Task: estimate the SevenNet-l3i5 (machine-learned potential) result for Pt2GeSi (Pmn21) (remark: without LO-TO splitting).
Answer: top zone-centre optical mode 363 cm-1

Task: estimate the PBEsol result for monoclinic WNbSi4 (C2/m) (remark: without LO-TO splitting).
Answer: top zone-centre optical mode 398 cm-1

Task: estimate the SevenNet-l3i5 (machine-learned potential) result for orthorhombic Ca2BaAs2 (Cmc2_1) (remark: without LO-TO splitting).
Answer: top zone-centre optical mode 222 cm-1

Q: What does Stillinger-Weber (force field) give for Cd3Zn2S3Se2 (R3m) (remark: without LO-TO splitting)?
A: The top zone-centre optical mode is 426 cm-1.

Q: What does PBE give for trigonal GaIn2P2Sb (P3m1) (remark: without LO-TO splitting)?
A: The top zone-centre optical mode is 310 cm-1.

Q: What does PET-MAD-S 1.6 (machine-learned potential) give for tetragonal ordered Ga0.8Al0.2P (I-4m2) (remark: without LO-TO splitting)?
A: The top zone-centre optical mode is 458 cm-1.

Task: estimate the SevenNet-l3i5 (machine-learned potential) result for monoclinic Bi2In2Ni3 (C2/m) (remark: without LO-TO splitting).
Answer: top zone-centre optical mode 195 cm-1

Task: estimate the r2SCAN result for ZrWC2 (P-6m2) (remark: without LO-TO splitting).
Answer: top zone-centre optical mode 744 cm-1

Q: What does MACE-MPA-0 (machine-learned potential) give for WMoSi4 (Cmmm) (remark: without LO-TO splitting)?
A: The top zone-centre optical mode is 394 cm-1.

Q: What does SevenNet-l3i5 (machine-learned potential) give for trigonal Sn3Ge2Si (P3m1) (remark: without LO-TO splitting)?
A: The top zone-centre optical mode is 309 cm-1.

Q: What does Stillinger-Weber (force field) give for hexagonal ordered Hg0.5Zn0.5Se (P6_3mc) (remark: without LO-TO splitting)?
A: The top zone-centre optical mode is 317 cm-1.

Task: estimate the SevenNet-0 (machine-learned potential) result for monoclinic WHfO4 (P2_1) (remark: without LO-TO splitting).
Answer: top zone-centre optical mode 600 cm-1

Task: estimate the PBEsol result for orthorhombic MoTaC2 (Imm2) (remark: without LO-TO splitting).
Answer: top zone-centre optical mode 637 cm-1

Q: What does PET-OMat-S (machine-learned potential) give for hexagonal WTiGe (P-62m) (remark: without LO-TO splitting)?
A: The top zone-centre optical mode is 302 cm-1.

Q: What does PBEsol give for PtNiGe (Pmmn) (remark: without LO-TO splitting)?
A: The top zone-centre optical mode is 265 cm-1.

Q: What does r2SCAN give for orthorhombic ordered TiGa0.5Al0.5 (Pmmm) (remark: without LO-TO splitting)?
A: The top zone-centre optical mode is 322 cm-1.

Task: estimate the EAM (force field) result for monoclinic Al4Co3 (Cm) (remark: without LO-TO splitting).
Answer: top zone-centre optical mode 316 cm-1

Task: estimate the MACE-MPA-0 (machine-learned potential) result for monoclinic Ta3Ge2Si4 (C2) (remark: without LO-TO splitting).
Answer: top zone-centre optical mode 357 cm-1

Task: estimate the SevenNet-l3i5 (machine-learned potential) result for hexagonal Al2CuAgO4 (P-6m2) (remark: without LO-TO splitting).
Answer: top zone-centre optical mode 729 cm-1

Q: What does PET-OMAD-S (machine-learned potential) give for monoclinic Al2GaIn2P5 (Cm) (remark: without LO-TO splitting)?
A: The top zone-centre optical mode is 422 cm-1.

Task: estimate the PBE result for FeNi2 (I4/mmm) (remark: without LO-TO splitting).
Answer: top zone-centre optical mode 279 cm-1

Q: What does PBEsol give for TaNbAs2 (Imm2) (remark: without LO-TO splitting)?
A: The top zone-centre optical mode is 275 cm-1.

Q: What does PET-OMAD-S (machine-learned potential) give for orthorhombic TaScB2 (Pmn2_1) (remark: without LO-TO splitting)?
A: The top zone-centre optical mode is 687 cm-1.

Q: What does PBEsol give for Sc3In2N5 (C2/m) (remark: without LO-TO splitting)?
A: The top zone-centre optical mode is 587 cm-1.